Compound	Symmetry	Case	Functional	Remark	Result
NaCl	Fm-3m	shear plane (111), shear direction [11-2], remaining stresses zero	DFT (r2SCAN)	past the first instability in r2SCAN	strain normal to the plane (at 28% shear strain) 7.2 %; strain normal to the plane (at 31.5% shear strain) 8.7 %; strain normal to the plane (at 35% shear strain) 10.2 %; strain normal to the plane (at 38.5% shear strain) 11.8 %; strain normal to the plane (at 42% shear strain) 13.5 %; strain normal to the plane (at 45.5% shear strain) 15.3 %
Aurivillius-phase Ta₂Bi₂SrO₉	Cmc2₁	substitutional Y on the Bi site, μi = μi(pure element) for every species	r2SCAN with HSE06 band edges	not checked against measurements	formation energy with Fermi level in mid gap -5.95 eV; most stable charge with Fermi level in mid gap 0.00 e